formula	space group	case	theory	remark	result
orthorhombic Se5Sn4Sr	Immm, #71	-	DFT (PBEsol)	-	frequency of the lowest Γ-point optical mode (negative values denote imaginary frequencies) 23.40 cm-1
β-CoGa	-	sheared by +2.25% between the [001] and [110] axes	r2SCAN meta-GGA	-	frequency of the lowest Γ-point optical mode (negative values denote imaginary frequencies) 231.2 cm-1
tetragonal AgNb3Ru4	I4/mmm, #139	in the Nb3Ru4Cu lattice	optB88-vdW	-	density of states within about 0.2 eV of the Fermi energy 0.434 states/eV per atom
tetragonal Au2Mo3	I4/mmm, #139	-	DFT (PBEsol)	-	formation energy from the elements 0.16 eV atom⁻¹
rhombohedral AsLa2Te	R-3m, #166	+0.5% biaxial strain parallel to (11-20)	HSE06 hybrid DFT	-	density of states within about 0.2 eV of the Fermi energy 0.367 states/eV per atom; avg. Fermi velocity vF 6.396 10⁵ m/s; ΔE vs. the undeformed cell 0.597 meV atom⁻¹; mean biaxial stress (tension positive) 0.592 GPa
orthorhombic AgCoIrNi	Pmm2, #25	-	MS-B86bl	-	density of states within about 0.2 eV of the Fermi energy 0.998 states/eV per atom; avg. Fermi velocity vF 2.767 10⁵ m/s; degree of spin polarisation around EF -37.63 %; largest local magnetic moment (spin contribution) 1.993 μ_B
monoclinic CdHgS4Zn2	Cm, #8	at p = 6 GPa	r2SCAN meta-GGA	-	V/N 20.8 A^3/atom
L12 Ni3Pd	-	-	LDA+SOC	-	density of states within about 0.2 eV of the Fermi energy 1.797 states/eV per atom; largest local magnetic moment (spin contribution) 0.644 μ_B; magnitude of the largest atomic orbital magnetic moment 0.055 μ_B
SnHfO3	R3m	-	revTPSS	doubtful: it includes the strain energy of another functional's geometry	formation energy from the elements -2.57 eV atom⁻¹
rhombohedral As4GaIn3	R3m, #160	-	r2SCAN meta-GGA	without LO-TO splitting	highest optical phonon frequency at Γ 253 cm-1
rhombohedral Bi2NaO6Sc	R3, #146	+1.5% biaxial strain parallel to (0001)	r2SCAN+D3(BJ)	-	calculated VBM–CBM gap 1.01 eV
InAl4Sb5	I-4m2	-0.8% biaxial strain in the (001) plane	DFT (PBEsol)	doubtful	εs 14.2